formula  symmetry  method  remark  result
EuNi₂As₂  No. 129  r2SCAN  -  largest atomic moment 6.70 μB; magnetisation 0.00 T; size of the spin polarisation at Fermi level 0.00 %; lead of parallel spins over the best other order -11 meV per magnetic atom
KNa₁₁Rh₆F₃₆  No. 143  r2SCANh  the magnetic order is undecided  largest atomic moment 0.60 μB; magnetisation 0.00 T; lead of parallel spins over the best other order -1 meV per magnetic atom
Sr₄HfV₃O₁₂  No. 229  r2SCAN+U  -  largest atomic moment 0.81 μB; magnetisation 0.15 T; lead of parallel spins over the best other order 16 meV per magnetic atom
MnCo  No. 123  r2SCAN  -  largest atomic moment 3.51 μB; magnetisation 0.06 T; size of the spin polarisation at Fermi level 5 %; lead of parallel spins over the best other order -118 meV per magnetic atom